Calculated properties

At the DFT-r2SCAN level, K₅Sc₃F₁₄ in No. 128 shows a shear modulus of elasticity of 18 GPa and an E of 44 GPa.